Simulation summary

formula & space group & case & theory & remark & result \\
\hline
Cs3VO2S2 & Imm2, no. 44 & (100) surface plane, d_slab = 9.8 Å & HSE06 hybrid DFT & - & calculated smallest direct gap 2.994 eV \\
ordered Co4Zn0.5Cd0.5Si3 & R3, no. 146 & - & DFT (PBEsol) & - & volume 11 Å³/atom \\
Ni2AuIn2 & P3m1 & neutral Au vacancy (11-fold site), 30-atom cell, from the pure elements & r²SCAN+rVV10 & - & formation energy 1.8 eV \\
Ca3AuIn3Ge2 & P31m, no. 157 & neutral H_{i}, supercell size: 27 atoms, reference: pure elements & HSE06 hybrid DFT & doubtful: it includes the strain energy of another functional's geometry & formation energy 0.6 eV \\
MgZrRhZn & F-43m & (110) surface, 9.1 Å film & HSE06 hybrid DFT & - & calculated band gap 0.0 eV \\
RuPt5 & P4/mmm, no. 123 & (110) surface plane, d_slab = 5.8 Å & HSE06 hybrid DFT & - & calculated band gap 0.0 eV \\
Cs4CdZnPb2 & C2/m & Au substituting for Cd, 1 in 4 & DD-RSH-CAM & - & net spin moment of the cell 1 μB; largest spin moment on one atom 0.107 μB \\
antimony trisulfide (Sb2S3) & P21/m, no. 11 & freestanding sheet, layer count 2 & r²SCAN+D3(BJ) & - & hole mass (harmonic mean over directions) 0.262 m_e \\